Computed values

| Crystal | Space group | Case | Method | Nuclear quadrupole coupling constant (NQCC) of gallium-69 [MHz] | Site spin magnetisation (Voronoi-cell integration) [electrons] |
|---|---|---|---|---|---|
| wurtzite GaN | P63mc | Mg on Ga's site next to Mg on Ga's site, charge -1, spin 1/2, about Cs symmetry, nucleus: Ga with 4 N at 1.92 to 1.97 Å, 4.53 Å from the atom with the most spin, mean of 2 alike | r²SCAN on HSE06 geometries | -8.45 | 0.001 |
| β-Ga2O3 | C2/m, no. 12 | Li_Ga-Ti_Ga associate, charge 0, spin 1/2, on the Ga site with 4 O at a mean 1.84 Å and the Ga site with 6 O at a mean 2.00 Å, about C1 symmetry, nucleus: Ga with 4 O at 1.82 to 1.89 Å, 1.89 Å from the atom with the most spin | PBEsol on HSE06 geometries | -19.9 | -0.004 |
| α-Al2O3 | - | Ga_Al-Ga_Al associate, charge +1, spin 1/2, about C1 symmetry, nucleus: Ga with 5 O at 1.84 to 2.04 Å, part of the defect, 2.39 Å from the atom with the most spin | r²SCAN on HSE06 geometries | 22.5 | 0.000 |